* Li7VN4 (P42/nmc), holes: HSE06 with spin–orbit coupling Seebeck coefficient at 600 K and a carrier concentration of 1e+18 cm⁻³ 614 μV K⁻¹, Seebeck coefficient at 600 K and a carrier concentration of 1e+19 cm⁻³ 417 μV K⁻¹, Seebeck coefficient at 600 K and a carrier concentration of 1e+20 cm⁻³ 226 μV K⁻¹, Seebeck coefficient at 600 K and a carrier concentration of 1e+21 cm⁻³ 83 μV K⁻¹